DFT results

[r2SCAN] zinc oxide in P63mc, I2 stacking fault on (0001), 3% compressive strain normal to the plane, including the work done against the constant normal stress, periodic repeat of 51 Å (remark: not checked against measurements): calculated band gap narrowing = 0.087 eV, valence band edge relative to the perfect crystal's = 0.052 eV, conduction band edge relative to the perfect crystal's = -0.035 eV